{"compound": "amorphous In-Ga-Zn-O (In:Ga:Zn = 2:1:2)", "system": "Ga atom (bonded to 5 O; to 4 O without the defect; 2.55 Å from the defect) at interstitial H (charge -1; as a hydroxyl; nearest metals Ga at 2.3 Å, Ga at 2.5 Å, Ga at 2.6 Å, Zn at 2.6 Å and In at 2.6 Å)", "method": "LAK on r2SCAN geometries", "remark": "such values missed their lab check; a learned potential made the glass; metals trap two of the electrons, and in HSE06 such forms are almost never as stable as charge +1; includes a lasting rearrangement of the glass", "quadrupole coupling C_Q of ⁷¹Ga [MHz]": 18.8}